Calculated properties

r2SCAN run on asymmetric 24.7° tilt grain boundary about [110], (-6 6 5)/(-7 7 1) in bcc Mo finished: circumradius of the largest empty Delaunay sphere through the nuclei = 2.15 Å
r2SCAN run on Σ67 (972)[-111] symmetric tilt grain boundary in bcc W finished: r_void,max (void center to nearest nucleus) = 2.15 Å
r2SCAN run on Σ9 (221)[1-10] symmetric tilt grain boundary in diamond-cubic Ge finished: r_void,max (void center to nearest nucleus) = 2.74 Å
r2SCAN run on the Σ75 (7-51)[11-2] symmetric tilt grain boundary in fcc Ir finished: r_void,max (void center to nearest nucleus) = 2.11 Å
r2SCAN run on asymmetric 48.2° grain boundary (5 -7 1)/(-1 -1 1) (Σ15) in fcc Cu finished: circumradius of the largest empty Delaunay sphere through the nuclei = 1.96 Å
r2SCAN run on Σ5 (310)[001] symmetric tilt grain boundary in CsCl-type NiAl finished: r_void,max (void center to nearest nucleus) = 2.18 Å
r2SCAN run on asymmetric 61.9° grain boundary (1 -5 5)/(-7 -1 1) (Σ17) in CsCl-type RhAl finished: circumradius of the largest empty Delaunay sphere through the nuclei = 2.06 Å
r2SCAN run on (1 1 12)[1-10] symmetric tilt grain boundary in WSi2 with the C11b structure finished: r_void,max (void center to nearest nucleus) = 2.07 Å